First-principles data

* SnSi3C2Ge2 [P3m1]: DFT-LDA density of states within about 0.4 eV of the Fermi level 0.134 states/eV per atom
* AlB2N2P [Imm2], neutral V_N (next to 4 B), supercell of 30 atoms: revTPSS density of states within about 0.4 eV of the Fermi level 0.205 states/eV per atom
* W5Mo [Cmmm], Ta substituting for W (site 2 of 3), 5% Ta: DFT (PBE) density of states within about 0.4 eV of the Fermi level 0.493 states/eV per atom
* GaBSb2 [R3m], neutral Sb vacancy (next to 1 B and 3 Ga), 28-atom cell: DFT (PBE) density of states within about 0.4 eV of the Fermi level 0.173 states/eV per atom
* NbW2MoSe8 [Pmm2], neutral Se_W (site 2 of 2), supercell of 24 atoms: rSCAN density of states within about 0.4 eV of the Fermi level 0.451 states/eV per atom
* TaW2Si6 [Fmmm]: DFT (PBE) density of states within about 0.4 eV of the Fermi level 0.246 states/eV per atom
* Hf3Ti3Mo2N4 [C2]: rSCAN density of states within about 0.4 eV of the Fermi level 0.548 states/eV per atom
* CoNiCu4 [R-3m], Pt substituting for Ni, 1 in 4: DFT (PBEsol) density of states within about 0.4 eV of the Fermi level 1.050 states/eV per atom, spin polarisation near the Fermi level -47.70 %, net spin moment of the cell 6.404 μB, largest spin moment on one atom 1.479 μB
* Y4Ge3 [I-43d], As_Ge, 16.7% As substitution: optB86b-vdW density of states within about 0.4 eV of the Fermi level 0.621 states/eV per atom
* CaCdZn4Ge2 [R-3m], neutral Zn_Ge, supercell of 32 atoms: r²SCAN+SOC density of states within about 0.4 eV of the Fermi level 0.310 states/eV per atom
* SrCuO2 [Cmcm], P_O (3-fold site), 25% P substitution: PBE+D3(BJ) density of states within about 0.4 eV of the Fermi level 0.275 states/eV per atom
* Rb3As [P63/mmc]: DFT (PBEsol) (remark: doubtful) density of states within about 0.4 eV of the Fermi level 0.133 states/eV per atom
* zinc blende gallium bismuthide [F-43m], neutral Ga_Bi, supercell of 32 atoms: PBE+D3 (remark: doubtful) density of states within about 0.4 eV of the Fermi level 0.236 states/eV per atom
* Ti3Co3Ge2Si [P3]: DFT (r2SCAN) density of states within about 0.4 eV of the Fermi level 0.661 states/eV per atom
* MoVS2Se2 [P-6m2], Cl_S, 25% Cl substitution: PBE+D3(BJ) density of states within about 0.4 eV of the Fermi level 0.281 states/eV per atom, spin polarisation near the Fermi level -16.58 %, net spin moment of the cell 0.692 μB, largest spin moment on one atom 0.659 μB
* AuCu3-type YIn3, neutral In_Y, supercell of 32 atoms: DFT (r2SCAN) (remark: doubtful) density of states within about 0.4 eV of the Fermi level 0.393 states/eV per atom